First-principles data

* MgAl2O4 spinel [Fd-3m], Gd on Al's site: DD-RSH-CAM d_NN(Gd–O) at q = +1 2.12 angstrom, gadolinium displacement from the lattice site in the +1 charge state 0.04 angstrom, d_NN(Gd–O) at q = 0 2.21 angstrom, gadolinium displacement from the lattice site in the 0 charge state 0.01 angstrom, d_NN(Gd–O) at q = -1 2.23 angstrom, gadolinium displacement from the lattice site in the -1 charge state 0.01 angstrom
* ferroelectric LiNbO3 [R3c], Gd atom occupying a Nb lattice site: r2SCAN d_NN(Gd–O) at q = +4 2.17 angstrom, gadolinium displacement from the lattice site in the +4 charge state 0.36 angstrom, d_NN(Gd–O) at q = +2 2.12 angstrom, gadolinium displacement from the lattice site in the +2 charge state 0.10 angstrom, d_NN(Gd–O) at q = -2 2.16 angstrom, gadolinium displacement from the lattice site in the -2 charge state 0.04 angstrom
* cubic SrTiO3 [Pm-3m], Gd on Sr's site: HSE06 d_NN(Gd–O) at q = +1 2.39 angstrom, gadolinium displacement from the lattice site in the +1 charge state 0.18 angstrom